First-principles data

With HSE06, we obtain for interstitial O complexed with a Zr atom occupying a Hf lattice site (O_i–Zr_Hf) in monoclinic HfO2 (charge -1, spin 1/2, about C1 symmetry, nucleus: Hf with 8 O at 2.06 to 2.31 Å, 2.1 Å from the atom with the most spin) (remark: this charge is never the stable one; the isotropic part lacks core polarization) an isotropic ¹⁷⁷Hf hyperfine coupling a of -26.6 MHz and an axial ¹⁷⁷Hf hyperfine coupling b (A∥ = a + 2b) of -0.59 MHz.
With harmonic transition-state theory on r²SCAN+rVV10//rev-vdW-DF2, we obtain for CH2C(O)CHC(CH)O* → CH2C(O)CHCO* + CH* on Pt(111) (remark: the same calculation in rev-vdW-DF2 missed its lab check on barriers) a log10 of the forward rate constant in s⁻¹ (200 °C) of 5.1, a log10 of the forward rate constant in s⁻¹ (300 °C) of 6.5, a log10 of the forward rate constant in s⁻¹ (400 °C) of 7.5 and a log10 of the backward rate constant in s⁻¹ (300 °C, per site at unit coverages) of -1.4.
With r²SCAN, we obtain for an O atom (bonded to 3 In and 1 Ga; 4.00 Å from the defect) at interstitial H (charge +1; as a hydroxyl; nearest metals In at 2.6 Å, Ga at 2.6 Å, Ga at 2.7 Å, In at 2.9 Å and In at 2.9 Å) in amorphous In-Ga oxide (In:Ga = 3:1) (remark: not checked against measurements; a learned potential made the glass; without the cell's charged background, about 0.2 eV higher per unit of positive charge; with the core hole its sign may differ) an initial-state O 1s binding-energy shift (relative to its element's mean in the defect-free film) of 0.43 eV and an initial-state O 1s binding-energy shift (relative to the same atom without the defect) of 0.13 eV.
Calculations on Al substituting for Zr at the 180° domain wall on (100) in ferroelectric orthorhombic (Pca2_1) ZrO2 (wall without tetragonal-mode reversal or polar-layer shift, one q = -1 defect per 51 Å² of wall, located at (0, 0, 0) in the non-polar parent cell) with r²SCAN+rVV10 (remark: not checked against measurements; uncorrected for its images' field, which can attract the wall) yield a size of its energy difference between the two domains of 0.011 eV.
Calculations on an ordered monolayer of the alkyne C14H26 (R-C≡CH → RCC* + ½ H2, R = dodecyl) on bare (111)-oriented gold surface with optB88-vdW on rev-vdW-DF2 geometries (remark: not checked against measurements; without the herringbone reconstruction; a small difference, which magnifies errors) yield a reaction energy per added molecule (on going from 3.92 to 4.58 per nm², negative if favourable) of -1.2 eV and a reaction energy per added molecule (on going from 4.58 to 5.49 per nm², negative if favourable) of -1.1 eV.
Calculations on the reaction CH3N* → CH2N* + H* on Al-terminated D023-ZrAl3(110) with rev-vdW-DF2 (remark: this method missed its lab check) yield an activation barrier from the adsorbed reactant of 1.04 eV.
Calculations on an In atom (neighbours O at 2.10, 2.17, 2.19, 2.25, 2.31 and 2.32 Å; nearest metal Ga at 3.24 Å; 5.18 Å from the defect) at an O vacancy holding one H (charge 0; as H on metal; the missing O was bonded to 1 In, 1 Ga and 1 Zn; nearest metals Ga at 1.7 Å, Zn at 1.9 Å, In at 2.5 Å, In at 3.7 Å and In at 3.9 Å) in In-Ga-Zn oxide (amorphous, 2:1:1 metal atomic ratio) with r²SCAN (remark: not checked against measurements; a learned potential made the glass; it may ionize in a larger cell; this method's Ga and In couplings were 30 to 70% too small in two measured radicals; the isotropic part lacks core polarization; this form is never the stable one in HSE06) yield an isotropic ¹¹⁵In hyperfine coupling of 191 MHz, a principal ¹¹⁵In hyperfine value (smallest in size) of 187 MHz, a principal ¹¹⁵In hyperfine value (middle in size) of 187 MHz and a principal ¹¹⁵In hyperfine value (largest in size) of 200 MHz.
With GGA-PBEsol, we obtain for the band of the Ga-O stretch of O bonded to Ga and Si (the higher in wavenumber of 2 such; one mode per cell) at the reacting site after the step O-H* + O-Si(SiCl3)Cl2* → (O)2Si(SiCl3)Cl* + HCl (earlier: Si2Cl6 binds at O-H and loses Cl as HCl; SiCl3 = trichlorosilyl) on amorphous InGaZnO4 with 6.9 OH/nm² (1.2 nm² supercell) (remark: such values missed their lab check in r2SCAN+rVV10; one small patch, and a learned potential made the glass; another conformer than in r2SCAN+rVV10; the product may have lower forms) a harmonic wavenumber of 571 cm-1.
With harmonic transition-state theory on rev-vdW-DF2, we obtain for the reaction SiH3Cl* → SiH3* + Cl* on Si-terminated CoSi2(111) precovered with 9.9 Cl per nm² (1.12 nm² surface supercell) (remark: this method missed its lab check on clean surfaces' barriers; the layer has a lower arrangement that the search missed; the saddle has no imaginary mode on a rigid slab; the layer rearranges into a higher form than its reference, and a lower one may exist; may include a further rebuilding of the surface; DFT didn't follow the whole path) a log10 of the reaction probability per collision from the gas (300 °C, if the layer doesn't block it) of -34.8.
Calculations on the recoil ejection of AlO from the surface of (111) surface of aluminum, initially bare, with 21.8 oxygen atoms added per square nanometer (AlO kicked as a unit along the outward surface normal, shared ligands included, bound by 4 Al-Al, 3 Al-O and 2 O-Al bonds, Al 0.66 Å below the topmost atom, 0.83 nm² supercell, T = 0 K) with r²SCAN molecular dynamics (remark: not checked against measurements) yield an outward kinetic energy left to the AlO once it has escaped (estimated after a recoil of 15.28 eV) of 1.00 eV and an outward kinetic energy left to the AlO once it has escaped (estimated after a recoil of 19.18 eV) of 5.33 eV.
Calculations on a slab model of the orthorhombic Pca21 Hf0.5Zr0.5O2 (011) surface (free-standing, 8 cation layers) (polar axis [001], Hf planes alternating with Zr planes, adsorbed F⁻ (positive face) and F on O sites (negative face), each at a coverage of 1 per 37 Å²) with r²SCAN on r²SCAN+rVV10 geometries (remark: not checked against measurements; the bare film is only metastable) yield an energy change from the bare film (per pair of charges put on the faces, taking up HF and giving off H2O, negative if favorable) of -3.890 eV.
With GGA-PBEsol, we obtain for disorder due to antisite defects in Si2 Zr1 in Cmcm (S_LRO = 0.49, versus 1 for the ordered crystal and 0 for random site occupancy) (remark: the lattice partly rebuilt itself on relaxing; a cell changed shape, which a film might not allow; not fully relaxed) a shortest distance from Zr to the nearest Zr of 2.88 Å, a shortest distance from Zr to the nearest Si of 2.54 Å and a shortest distance from Si to the nearest Si of 2.28 Å.
Calculations on a C atom (in a molecule with no bond to the surface; bonded to 3 C and Ir) of intact adsorbed (1,5-cyclooctadiene)(ethylcyclopentadienyl)iridium on silanol-terminated SiO2 (α-cristobalite, (101) face) with 4.9 single ≡Si–OH sites per nm² (areal coverage of 0.61 per square nanometer) with PBEsol ΔSCF on r²SCAN+rVV10 geometries (remark: its lab check passed, but had no case like this) yield a core-level C 1s binding energy (from the vacuum level of the adsorbate-free surface, calibrated to one measured line) of 290.51 eV.
Calculations on Al3 Nb1 in I4/mmm (D0₂₂-type, tensile strain along [111] with all other stress components relaxed) with GGA-PBEsol (remark: past the first instability in r2SCAN) yield a true tensile stress (at 30% tensile strain) of 21.6 GPa.
Calculations on the reaction Ta(CH3)3Cl2* → Ta(CH3)2Cl2* + CH3* on Si-terminated TaSi2(10-12) precovered with 6.5 CH3 per nm² (1.53 nm² cell) with harmonic transition-state theory on optB88-vdW//rev-vdW-DF2 (remark: the same calculation in rev-vdW-DF2 missed its lab check on clean surfaces' barriers; the surface itself rearranges; the layer rearranges into a higher form than its reference, and a lower one may exist; may be too fast, as any rise to the separated fragments isn't counted) yield a log10 of the forward rate constant in s⁻¹ (200 °C) of -8.1, a log10 of the forward rate constant in s⁻¹ (300 °C) of -5.3, a log10 of the forward rate constant in s⁻¹ (400 °C) of -3.3 and a log10 of the reaction probability per collision from the gas (300 °C, if the layer doesn't block it) of -17.1.
With RPBE//r²SCAN+rVV10, we obtain for the reaction Al* + CH3CN(g) → Al(CH3CN)* at the added Al atom (originally bonded to 5 F) on α-AlF3(01-12) + 1 AlF3 (surface unit cell of 1.92 nm²) (remark: not checked against measurements; a state may be metastable) a reaction energy of the ligand's uptake of -0.43 eV.
Calculations on Ca on Y's site in cubic Y2O3 in Ia-3 (on the 8a site with 6 O neighbours at a mean 2.28 Å, in the growth that favours it most, with chemical potentials relative to the elements of -5.31 eV for Ca and -8.04 eV for Y) with r²SCAN with HSE06 band edges (remark: not checked against measurements) yield a formation energy with Fermi level at valence band top (charge +1) of 1.21 eV.
Calculations on an Al vacancy near the interface of SiO2 deposited on the polar faces of Al0.25Ga0.75N (0.6 Å into the Al0.25Ga0.75N from interface 1, the metal face, (0001), of Al0.25Ga0.75N against SiO2, at a site bonded to 3 N + 1 O) with HSE06 (remark: one site in one model; a metastable level; includes a wider rearrangement of the stack; a broken-symmetry spin state; this method missed its lab check) yield a transition level above valence band of Al0.25Ga0.75N (+1/0) of 2.09 eV, a transition level below conduction band of Al0.25Ga0.75N (+1/0) of 1.63 eV, a transition level above valence band of amorphous SiO2 (+1/0) of 3.07 eV and a transition level below conduction band of amorphous SiO2 (+1/0) of 4.41 eV.
Calculations on an O atom (bonded to 1 Ga and 2 Zn; to 2 Ga and 1 Zn without the defect; 3.38 Å from the defect) at interstitial H (charge -1; as H on metal; nearest metals Ga at 1.6 Å, In at 2.2 Å, Zn at 2.6 Å, Zn at 2.7 Å and Ga at 3.6 Å) in In-Ga-Zn oxide (amorphous, 1:1:2 metal atomic ratio) with r²SCAN (remark: such values missed their lab check; a learned potential made the glass; usually not the lowest form at this charge; includes a lasting rearrangement of the glass) yield a quadrupole coupling C_Q of ¹⁷O of 4.98 MHz and a field-gradient asymmetry η of 0.39.
With DD-r²SCAN, we obtain for a Zr atom occupying an Al lattice site complexed with a La atom occupying an Al lattice site (Zr_Al–La_Al) in alpha-Al2O3 in R-3c (charge-state-specific ground-state geometry) (remark: the supercell may bias an open shell's anisotropy; not checked against measurements) a lowest principal value of the elastic dipole (positive if it expands the crystal) (charge -1, Fermi level at the valence band top) of 40.6 eV, a middle principal value of the elastic dipole (positive if it expands the crystal) (charge -1, Fermi level at the valence band top) of 62.8 eV and a highest principal value of the elastic dipole (positive if it expands the crystal) (charge -1, Fermi level at the valence band top) of 73.6 eV.
Calculations on an O atom (neighbours Ga at 1.84 Å (which has 4 O), Zn at 2.03 Å (5 O), Zn at 2.04 Å (5 O), Zn at 2.04 Å (4 O)) in amorphous Ga-Zn-O with Ga:Zn = 1:2 (quenched structure 1, no defects, broadening of 1 eV, energy axis shifted so the ZnO peak matches experiment) with LAK with a full core hole on r²SCAN geometries (remark: not checked against measurements; a learned potential made the glass) yield a peak cross-section of the O K-edge absorption (1st of 2 peaks) of 1.01 Mb and a peak cross-section of the O K-edge absorption (2nd of 2 peaks) of 0.59 Mb.
Calculations on an O atom (neighbours Zn at 1.92 Å (which has 4 O), Zn at 2.06 Å (4 O), In at 2.13 Å (5 O), In at 2.37 Å (6 O); 2.03 Å from the defect) at an O vacancy (charge +2; the missing O was bonded to 1 In and 3 Zn; nearest metals Zn at 2.2 Å, In at 2.2 Å, Zn at 2.3 Å, Zn at 2.3 Å and In at 2.8 Å) in amorphous In-Ga-Zn oxide (In:Ga:Zn = 5:1:3) with LAK ΔSCF on r²SCAN geometries (remark: not checked against measurements; a learned potential made the glass; without the cell's charged background, about 0.2 eV higher per unit of positive charge) yield a core-level O 1s binding-energy shift (relative to its element's mean in the defect-free film) of 0.70 eV.
Calculations on a C atom (bonded to 2 H, C and Al, and to Zr of the surface) of intact adsorbed AlEt3 on bare monoclinic ZrO2(-111) (coverage 0.75 per nm²) with HSE06 ΔSCF on r²SCAN+rVV10 geometries (remark: not checked against measurements) yield a core-level C 1s binding-energy shift (relative to C bonded to 2 H, C and Al in gaseous AlEt3) of -0.75 eV.
Calculations on interstitial F at the metastable form of the coincidence interface of Si-terminated NiSi2(111) with N-terminated TiN(111) (most stable site, one solute atom per 0.88 nm², matched at 7:12 surface cells, rotated by 10.9°, TiN strained by -2.8% and -2.8%) with r²SCAN (remark: an idealized interface, with no sites tried inside the TiN; the clean interface may be only metastable) yield a shortest F-Si distance from the solute of 1.65 Å, a shortest F-Ni distance from the solute of 1.98 Å, a Bader charge of the F solute of -0.89 e and a Voronoi volume of the F solute of 12.4 Å³.